Computed values

When O replacing N paired with Fe replacing Ga in wurtzite GaN (charge 0, spin 2, about Cs symmetry, nucleus: Ga with 4 N at 1.91 to 1.97 Å, 3.18 Å from the atom with the most spin, mean of 2 alike) is calculated with DD-PBE0 on HSE06 geometries, the ⁶⁹Ga nuclear quadrupole coupling eQV_zz/h is -10.8 MHz and the Voronoi spin population of the atom is 0.005 electrons. When CH3OH adsorbed on Ru(0001) precovered with 1.3 hfac per nm² (1.59 nm² cell, hfac: hexafluoroacetylacetonate) is calculated with rev-vdW-DF2, the adsorbate net charge from Bader charge analysis is 0.10 e, the work function change upon adsorption, ΔΦ is -0.32 eV and the top harmonic vibrational frequency of the adsorbed species is 3239 cm^-1. When CHOH on Mo(321) precovered with 1.2 ethylbenzene molecules per nm² (1.67 nm² cell, PhEt: ethylbenzene) is calculated with r2SCAN+rVV10//rev-vdW-DF2 (remark: the same calculation in rev-vdW-DF2 missed its lab check on clean surfaces; the clean surface's cell may differ in width), the ΔΔE_ads vs. clean surface (positive = weaker binding) is -0.08 eV. We ran r2SCAN ΔSCF on Hf on Al's site next to Hf on Al's site in α-Al2O3 [R-3c] (charge -2, atom: O with 2 Al at 1.72 to 1.84 Å and 2 Hf at 2.02 Å, 2.0 Å from the defect) (remark: such values missed their lab check) and found that its O 1s core-level shift (CLS) referenced to the ideal bulk crystal is -1.54 eV, its initial-state O 1s binding-energy shift with respect to the pristine crystal is -1.28 eV and its screening contribution to the O 1s binding-energy shift with respect to the pristine crystal is -0.26 eV. We ran optB88-vdW//rev-vdW-DF2 on the reaction Cu(acac)* + H* → Cu* + Hacac* on Al/Cu-terminated θ-CuAl2(101) (Hacac: acetylacetone (enol), acac: acetylacetonate) (remark: this method puts whole depositions too far uphill) and found that its ΔrE for separately adsorbed species is 0.75 eV. When substitutional Ti in C [Fd-3m] (charge -1, 1 unpaired electron, no free-carrier scattering, 1e20 defects/cm³) is calculated with r2SCAN + T-matrix and Boltzmann transport (remark: this method missed its lab check on dopants that give free carriers; leaves out scattering by the defect's spin or reorientation; rough, as its electronic state depends on the k-points), the lattice thermal conductivity κL at 200 K is 718 W/mK, the lattice thermal conductivity κL at 400 K is 418 W/mK and the lattice thermal conductivity κL at 600 K is 376 W/mK. We ran r2SCAN+rVV10 on an antiparallel heterobilayer of MgCl2 on PtSe2 undergoing interlayer sliding from AbC AcB to AbC BaC (sites lettered from the bottom, anions in capitals, strained to a common lattice) (remark: not checked against measurements) and found that its sliding barrier per cell (AbC BaC start) is 12.93 meV per unit cell, its sliding energy barrier per unit area, starting from AbC BaC stacking is 1.114 meV Å⁻², its sliding barrier per cell (AbC AcB start) is 10.31 meV per unit cell and its maximum lateral shear stress between the layers, starting from AbC BaC stacking is 255 MPa. When an interstitial H atom paired with Ta replacing Hf in o-HfO2 [Pca2_1] (charge -1, spin 1/2, about C1 symmetry, nucleus: O with 1 Ta at 2.13 Å and 3 Hf at 2.19 to 2.25 Å, 2.13 Å from the atom with the most spin) is calculated with DD-PBE0 on HSE06 geometries (remark: the electron may be partly the host's own), the a_iso(¹⁷O) is 0.58 MHz, the ¹⁷O dipolar hyperfine coupling T (A∥ = a_iso + 2T) is -4.33 MHz, the nuclear quadrupole coupling constant of ¹⁷O is 1.76 MHz and the Voronoi spin population of the atom is 0.037 electrons. We ran DFT-r2SCAN on an O-vacancy defect near the HfO2(100) (orthorhombic)/Al2O3 (amorphous) interface (5.9 Å into the orthorhombic HfO2 from interface 1, at a site bonded to 3 Hf) (remark: one site in one model; a metastable level in HSE06; the same calculation in HSE06 missed its lab check) and found that its Et − EV (+1/0, o-HfO2) is 3.40 eV, its Et − EV (0/-1, o-HfO2) is 4.45 eV and its Et − EV (-1/-2, o-HfO2) is 4.33 eV. We ran LAK on r2SCAN geometries on MgZnO2 (Pmc21) with Cl on 1.56% of the O sites (6.6×10²⁰ cm⁻³) (ordered alloy, periodic array of neutral dopants, site beside 2 Mg and 2 Zn, at the undoped r2SCAN lattice, site symmetry m, no spin-orbit coupling) (remark: not checked against measurements; another form is close in energy, and other methods may prefer it) and found that its Fermi energy measured from the bottom of the conduction band for rigid filling of the undoped host bands with as many electrons is 0.740 eV and its D(EF) for rigid bands of the pure host at matched electron density is 1.6e+21 per eV per cm³. We ran ωB97M-V//r2SCAN+rVV10 on a neutral Ga atom on In's site in unpassivated clean InP(110) surface (1.47 nm² cell) (remark: r2SCAN+rVV10 missed its lab check) and found that its total-energy difference E_surface layer − E_6th layer is -0.01 eV, its E_seg (layer 6 → layer 2), negative if favorable is -0.02 eV, its segregation energy from the 6th to the 3rd atomic layer, negative if favorable is -0.01 eV and its segregation energy from layer 6 to layer 4, negative if favorable is -0.01 eV. When gaseous BH2(SMe) (name: (methanethiolato)borane) is calculated with binary-encounter-Bethe (BEB) theory on G0W0 levels//ωB97X-D3(BJ) (remark: this method missed its lab check), the σ_max (total electron-impact ionization) is 9.68 Å². When Zn replacing Ga paired with Ti replacing Ga in monoclinic Ga2O3 (charge +1, spin 1/2, on the Ga site with 4 O at a mean 1.84 Å and the Ga site with 6 O at a mean 2.00 Å, about C1 symmetry, nucleus: Ti with 6 O at 1.81 to 2.14 Å, part of the defect, 4.65 Å from the atom with the most spin) is calculated with PBEsol on HSE06 geometries (remark: transition-metal guests' couplings missed their lab check), the isotropic HFCC of titanium-47 is 0.03 MHz and the A_dip(⁴⁷Ti) (A∥ = A_iso + 2A_dip) is -0.05 MHz. We ran optB88-vdW//rev-vdW-DF2 on the elementary step *HCOOH → *CHOH + *O on Rh(111) in the presence of 1.9 adsorbed MeCp per nm² (1.57 nm² cell) (remark: not checked against measurements) and found that its ΔrE for separately adsorbed species is 0.13 eV. When a ZrSSe (Se-Zr-S from the bottom) on ZrSe2 bilayer in AbC AbC stacking (sites lettered from the bottom, anions in capitals, strained to a common lattice) is calculated with rev-vdW-DF2 (remark: not checked against measurements; sensitive to the choice of valence shells), the interlayer distance between facing atomic planes is 2.963 Å. We ran DFT-HSE06 on Au on Al's site in In3AlAs4 [P-43m] (an ordered alloy, with the pure elements as reservoirs) (remark: a lower state may be missing; not checked against measurements) and found that its formation energy at the VBM for charge state +1 is 2.69 eV and its formation energy at the VBM for charge state 0 is 2.85 eV.